Computed values

MgHfRh₂Ga₂ (P3̄m1) | DFT-r2SCAN | optical reflectivity R at 450 nm 50 % | optical reflectivity R at 550 nm 53 % | optical reflectivity R at 633 nm 52 % | optical reflectivity R at 650 nm 54 %
SrCaSn$_{4}$ (F$\bar{4}$3m, cubic) | DFT-r2SCAN | optical reflectivity R at 450 nm 52 % | optical reflectivity R at 550 nm 69 % | optical reflectivity R at 633 nm 79 % | optical reflectivity R at 650 nm 81 %
Sc$_{2}$Ru$_{5}$B$_{4}$ (Pbam, orthorhombic) | DFT-r2SCAN | optical reflectivity R at 450 nm 51 % | optical reflectivity R at 550 nm 51 % | optical reflectivity R at 633 nm 49 % | optical reflectivity R at 650 nm 49 %
LiRaPo$_{2}$ (P4/nmm, tetragonal) | r2SCAN+rVV10 | optical reflectivity R at 450 nm 20 % | optical reflectivity R at 550 nm 11 % | optical reflectivity R at 633 nm 28 % | optical reflectivity R at 650 nm 37 %
Ti$_{2}$RuIr (P4/mmm, tetragonal) | DFT-r2SCAN | optical reflectivity R at 450 nm 58 % | optical reflectivity R at 550 nm 54 % | optical reflectivity R at 633 nm 53 % | optical reflectivity R at 650 nm 53 %
La$_{12}$MgNi$_{6}$ (Im$\bar{3}$, cubic) | DFT-r2SCAN | optical reflectivity R at 450 nm 52 % | optical reflectivity R at 550 nm 59 % | optical reflectivity R at 633 nm 60 % | optical reflectivity R at 650 nm 61 %
SrMg9Pd2 (I41/amd) | DFT-r2SCAN | optical reflectivity R at 450 nm 67 % | optical reflectivity R at 550 nm 73 % | optical reflectivity R at 633 nm 77 % | optical reflectivity R at 650 nm 78 %
Y₂RuCuC (P4/mmm) | DFT-r2SCAN | optical reflectivity R at 450 nm 45 % | optical reflectivity R at 550 nm 46 % | optical reflectivity R at 633 nm 47 % | optical reflectivity R at 650 nm 47 %
UAuSi (P$\bar{6}$m2, hexagonal) | DFT-r2SCAN | optical reflectivity R at 450 nm 43 % | optical reflectivity R at 550 nm 46 % | optical reflectivity R at 633 nm 50 % | optical reflectivity R at 650 nm 50 %
ScRhIrAl (F$\bar{4}$3m, cubic) | DFT-r2SCAN | optical reflectivity R at 450 nm 38 % | optical reflectivity R at 550 nm 47 % | optical reflectivity R at 633 nm 59 % | optical reflectivity R at 650 nm 60 %
Sr2La4Sn3O2 (I4/mmm) | DFT-r2SCAN | optical reflectivity R at 450 nm 43 % | optical reflectivity R at 550 nm 40 % | optical reflectivity R at 633 nm 37 % | optical reflectivity R at 650 nm 37 %
Sr$_{2}$ZnGe$_{3}$ (P6$_{3}$/mmc, hexagonal) | DFT-r2SCAN | optical reflectivity R at 450 nm 44 % | optical reflectivity R at 550 nm 50 % | optical reflectivity R at 633 nm 49 % | optical reflectivity R at 650 nm 48 %
YAg$_{3}$Ni$_{4}$O$_{12}$ (Im$\bar{3}$, cubic) | r2SCAN+U | optical reflectivity R at 450 nm 32 % | optical reflectivity R at 550 nm 30 % | optical reflectivity R at 633 nm 28 % | optical reflectivity R at 650 nm 28 %
HfOsP (P-62m) | DFT-r2SCAN | optical reflectivity R at 450 nm 50 % | optical reflectivity R at 550 nm 49 % | optical reflectivity R at 633 nm 46 % | optical reflectivity R at 650 nm 47 %
LaPd4CuSn2 (R-3m) | DFT-r2SCAN | optical reflectivity R at 450 nm 42 % | optical reflectivity R at 550 nm 50 % | optical reflectivity R at 633 nm 56 % | optical reflectivity R at 650 nm 58 %
Mo$_{2}$P (P2$_{1}$/m, monoclinic) | DFT-r2SCAN | optical reflectivity R at 450 nm 57 % | optical reflectivity R at 550 nm 58 % | optical reflectivity R at 633 nm 59 % | optical reflectivity R at 650 nm 59 %
Ca$_{4}$Pd$_{3}$Zn (Pmm2, orthorhombic) | DFT-r2SCAN | optical reflectivity R at 450 nm 48 % | optical reflectivity R at 550 nm 58 % | optical reflectivity R at 633 nm 59 % | optical reflectivity R at 650 nm 60 %
HfNiAs (P-6m2) | DFT-r2SCAN | optical reflectivity R at 450 nm 44 % | optical reflectivity R at 550 nm 45 % | optical reflectivity R at 633 nm 42 % | optical reflectivity R at 650 nm 42 %
Sc$_{4}$CoGe$_{8}$ (Pmm2, orthorhombic) | DFT-r2SCAN | optical reflectivity R at 450 nm 52 % | optical reflectivity R at 550 nm 51 % | optical reflectivity R at 633 nm 52 % | optical reflectivity R at 650 nm 53 %
YPt$_{3}$Ga$_{4}$ (P4/mmm, tetragonal) | DFT-r2SCAN | optical reflectivity R at 450 nm 40 % | optical reflectivity R at 550 nm 60 % | optical reflectivity R at 633 nm 71 % | optical reflectivity R at 650 nm 72 %
Sr2Cu4InGe3 (P-4m2) | DFT-r2SCAN | optical reflectivity R at 450 nm 31 % | optical reflectivity R at 550 nm 56 % | optical reflectivity R at 633 nm 63 % | optical reflectivity R at 650 nm 63 %
BaRhSn$_{2}$ (Cmcm, orthorhombic) | DFT-r2SCAN | optical reflectivity R at 450 nm 41 % | optical reflectivity R at 550 nm 38 % | optical reflectivity R at 633 nm 37 % | optical reflectivity R at 650 nm 37 %
LaSi3 (Cmcm) | DFT-r2SCAN | optical reflectivity R at 450 nm 52 % | optical reflectivity R at 550 nm 57 % | optical reflectivity R at 633 nm 57 % | optical reflectivity R at 650 nm 58 %
Sb$_{2}$Po$_{2}$Se (R$\bar{3}$m, rhombohedral) | r2SCAN+rVV10 | optical reflectivity R at 450 nm 73 % | optical reflectivity R at 550 nm 72 % | optical reflectivity R at 633 nm 72 % | optical reflectivity R at 650 nm 71 %
Ca$_{3}$Cu$_{2}$Au$_{9}$ (Immm, orthorhombic) | DFT-r2SCAN | optical reflectivity R at 450 nm 52 % | optical reflectivity R at 550 nm 56 % | optical reflectivity R at 633 nm 61 % | optical reflectivity R at 650 nm 63 %
YHf$_{3}$Rh$_{4}$ (R$\bar{3}$m, rhombohedral) | DFT-r2SCAN | optical reflectivity R at 450 nm 39 % | optical reflectivity R at 550 nm 48 % | optical reflectivity R at 633 nm 54 % | optical reflectivity R at 650 nm 55 %
Y4NiPt3 (Pm) | DFT-r2SCAN | optical reflectivity R at 450 nm 47 % | optical reflectivity R at 550 nm 49 % | optical reflectivity R at 633 nm 52 % | optical reflectivity R at 650 nm 53 %
ScZrPd$_{2}$ (P4/mmm, tetragonal) | DFT-r2SCAN | optical reflectivity R at 450 nm 24 % | optical reflectivity R at 550 nm 46 % | optical reflectivity R at 633 nm 66 % | optical reflectivity R at 650 nm 67 %
La$_{2}$Ni$_{3}$CuGa$_{4}$ (P$\bar{4}$m2, tetragonal) | DFT-r2SCAN | optical reflectivity R at 450 nm 48 % | optical reflectivity R at 550 nm 53 % | optical reflectivity R at 633 nm 61 % | optical reflectivity R at 650 nm 62 %
MnNiRuSn (F-43m) | DFT-r2SCAN | optical reflectivity R at 450 nm 45 % | optical reflectivity R at 550 nm 48 % | optical reflectivity R at 633 nm 51 % | optical reflectivity R at 650 nm 51 %
Pd$_{6}$Cu$_{2}$Si (P4$_{2}$/mnm, tetragonal) | DFT-r2SCAN | optical reflectivity R at 450 nm 55 % | optical reflectivity R at 550 nm 61 % | optical reflectivity R at 633 nm 63 % | optical reflectivity R at 650 nm 63 %
YCoRh2B (P4/mmm) | DFT-r2SCAN | optical reflectivity R at 450 nm 56 % | optical reflectivity R at 550 nm 59 % | optical reflectivity R at 633 nm 54 % | optical reflectivity R at 650 nm 54 %